When Mn5Ni in Amm2 is calculated with SevenNet-0 (machine-learned potential), the Voigt–Reuss–Hill shear modulus is 63.53 GPa, the VRH Young's modulus is 171.6 GPa, the Poisson's ratio (Hill) is 0.351, the longitudinal wave velocity of the polycrystalline aggregate is 5.728 km s⁻¹, the polycrystalline transverse sound velocity is 2.748 km s⁻¹ and the θD^el is 414.0 K.
When Ni7Ta in I4/mmm, tetragonal is calculated with PET-OMat-S (machine-learned potential), the Voigt–Reuss–Hill shear modulus is 85.01 GPa, the VRH Young's modulus is 224.1 GPa, the elastic tensor component C11 is 284.4 GPa, the elastic tensor component C12 is 167.6 GPa, the elastic tensor component C13 is 171.7 GPa and the elastic tensor component C33 is 257.1 GPa.